At the hybrid DFT (HSE06) level, CsUTe2Cl [P21/m] shows a calculated minimum direct band gap of 1.72 eV.